[r²SCAN] Cu2SiTe3 (Cc): formation enthalpy = -0.1 eV per atom
[GGA-PBEsol] LaP2 (Cc, No. 9): formation enthalpy = -1.1 eV per atom
[HSE] GdPdCd (P-62m): formation enthalpy = -0.8 eV per atom
[r2SCAN+D3(BJ)] Li2PdBr6 (P-31m): formation enthalpy = -1.1 eV per atom
[OFR2] TiNbMnRu (F-43m) (remark: doubtful: it includes the strain energy of another functional's geometry): formation enthalpy = -0.4 eV per atom
[vdW-DF2] V5InB2 (Immm): formation enthalpy = -0.1 eV per atom
[SevenNet-l3i5 (machine-learned potential)] SrAl2Ge2O8 (P-3, No. 147): formation enthalpy = -2.5 eV per atom
[RPA@r2SCAN] V5Se4 (I4/m, No. 87): formation enthalpy = -0.8 eV per atom
[HSE] Pt4PdCu4 (I4/mmm, No. 139) (remark: doubtful: it includes the strain energy of another functional's geometry): formation enthalpy = -0.2 eV per atom
[r²SCAN] ordered Ba0.5Sr0.5Cu3O4 (Immm, No. 71): formation enthalpy = -1.3 eV per atom
[r2SCAN+rVV10] RuCu2Al3 (P4/mmm): formation enthalpy = -0.5 eV per atom
[HSE] Pb3SSeTe (C2/m, No. 12): formation enthalpy = -0.5 eV per atom
[GGA-PBEsol] YbPdPt4 (Cmmm, No. 65) (remark: doubtful: two programs disagree under PBEsol): formation enthalpy = -0.5 eV per atom
[r²SCAN] VRhSb (F-43m): formation enthalpy = -0.4 eV per atom
[WC] Ca2LaGa6 (P6/mmm, No. 191) (remark: doubtful: it includes the strain energy of another functional's geometry): formation enthalpy = -0.6 eV per atom
[r²SCAN] BaPd2Au4 (I4/mmm, No. 139): formation enthalpy = -0.4 eV per atom
[LAK] cubic BAs (F-43m) (remark: doubtful: it includes the strain energy of another functional's geometry): formation enthalpy = -0.1 eV per atom
[PET-OMat-S (machine-learned potential)] ordered Cd0.75Zn0.25Se (I-42m, No. 121): formation enthalpy = -0.6 eV per atom
[MACE-MPA-0 (machine-learned potential)] MnGa3 (P4_2/mnm, No. 136): formation enthalpy = -0.2 eV per atom
[optPBE-vdW] SrLaPd2As2 (Imm2, No. 44): formation enthalpy = -1.1 eV per atom
[GGA-PBEsol] LiAgHgBr4 (I-4): formation enthalpy = -0.8 eV per atom
[LDA] TiIr2RhAl4 (R-3m, No. 166) (remark: not the ground state; doubtful: it includes the strain energy of another functional's geometry): formation enthalpy = -0.8 eV per atom
[MACE-MPA-0 (machine-learned potential)] ZrPt4Au4 (I4/mmm, No. 139): formation enthalpy = -0.3 eV per atom
[HSE] ZrSn3O8 (I-42m): formation enthalpy = -2.0 eV per atom